With B3LYP-D4/C-PCM with no outer waters, we obtain for the WO$_2$(HPO$_4$)(H$_2$PO$_4$)(OH)(H$_2$O)²⁻ ion in water solution (distorted octahedral, singlet, ligand bound by 2 phosphoryl O, protonated at phosphoryl O ×3; ligand, in any protonation state: phosphate) a shortest bond length from W to the ligand's phosphoryl O of 1.990 Å, a longest bond length from W to the ligand's phosphoryl O of 2.158 Å, a shortest bond length from W to oxo of 1.740 Å, a longest bond length from W to oxo of 1.748 Å, a length of the W–O(H) bond of 1.944 angstrom and a tungsten–water bond length of 2.336 angstrom.